- Ga₄Al₂AsP₅ (Cm): GFN1-xTB (tight binding) E_mix (ref. Ga₂AlP₃ and Ga₂AlAs₃, both Cmc21) -10.97 meV/atom
- Zr2MoAu (Fm-3m): LDA (VWN) density of states N(E) averaged over approximately EF ± 0.2 eV 0.801 states/eV per atom, Fermi velocity averaged over the Fermi surface 3.973 10⁵ m/s